Computed values

The (11-20) surface of Co3PtCu3 (R3m) (6.4 Å film) was studied in EAM (force field), where its surface energy equals 2.15 J/m2.